Calculated properties

## Sc2InYN4 in P2/m
WC results
remark: doubtful: it includes the strain energy of another functional's geometry
energy of formation: -1.67 eV/atom

## BaSrZnMoO6 in F-43m
HSE06 results
energy of formation: -2.37 eV/atom

## CuAgAl2O4 in I-4
HSE06 results
energy of formation: -1.98 eV/atom

## H2AlI5 in P1
rVV10 results
energy of formation: -0.60 eV/atom

## anti-ThCr2Si2-type Er2BiO2 in I4/mmm
SevenNet-0 (machine-learned potential) results
energy of formation: -2.73 eV/atom

## CaAgSbO4 in I-4
r²SCAN results
energy of formation: -1.56 eV/atom

## TaHfC2 in R3m
SevenNet-0 (machine-learned potential) results
energy of formation: -0.67 eV/atom

## SrBiAs in Cmcm
MS-B86bl results
remark: doubtful: it includes the strain energy of another functional's geometry
energy of formation: -0.70 eV/atom

## Y2ZnSi in Amm2
PET-MAD-S 1.6 (machine-learned potential) results
energy of formation: -0.68 eV/atom

## cadmium dolomite (Cd0.5Mg0.5CO3)
r²SCAN results
energy of formation: -1.89 eV/atom

## Y3ZrO in Pm-3m
OFR2 results
energy of formation: -1.12 eV/atom

## Li7TaO6 in R3
RPA@r2SCAN results
energy of formation: -2.39 eV/atom